Simulation summary

[r²SCAN] Si10 V1 W4 (space group #139): resistivity times mean free path along worst axis = 67.7 ×10⁻¹⁶ Ω m²
[r²SCAN] Cu4 Ga1 La1 (space group #65): permittivity at 633 nm (ε1) = -10, permittivity at 633 nm (ε2) = 9.9
[r2SCAN+U] Mn1 O6 Rh1 Te1 (space group #163): shear modulus = 51.9 GPa, Young's modulus = 136 GPa, Poisson ratio = 0.31, density = 6.21 g/cm³, hydrostatic bulk modulus = 107 GPa, universal anisotropy index = 1.7
[r²SCAN] Ag3 Hf2 Pt1 (space group #99): formation energy = -0.36 eV per atom